Simulation summary

Li5SbSe4 [Immm] | r2SCAN | formation energy -1.1 eV per atom
CaBrCl [P21/m] | r2SCAN+rVV10 | formation energy -2.5 eV per atom
Ba4Bi3Sn9 [P63/mmc] | r2SCAN | formation energy -0.5 eV per atom
K4Se8Sn3 [Ccce] | r2SCAN+rVV10 | formation energy -0.9 eV per atom
K3O13Si2Ta3 [P-62m] | r2SCAN | formation energy -3.0 eV per atom
Cr2Rh3Zn [Pmmm] | r2SCAN | formation energy -0.2 eV per atom
La4Ag3 [I4/mmm] | r2SCAN | formation energy -0.2 eV per atom
Na3S6Tb2Tm [C2/m] | r2SCAN | formation energy -2.1 eV per atom